DFT results

Crystal; Space group; System; Theory; Remark; Result; experiment
Ba3Lu2O7; I4/mmm; -; hybrid DFT (HSE06); without LO-TO splitting; highest zone-center phonon 522 cm⁻¹; -
V2AlC; R-3m; -; DFT (r2SCAN); -; phonon-limited resistivity at 300 K 45.8 μΩ cm; V2AlC (MAX phase): resistivity = 25 μΩ cm (300 K, residual resistivity ratio 7.1)
Ba₄PO; P2/m, #10; -; DFT (r2SCAN); -; volume 41.2 Å³ per atom; -
trifluorosilane; Cmc2₁, #36; at 4.5 GPa; DD-r2SCANH; -; computed band gap 13.66 eV; -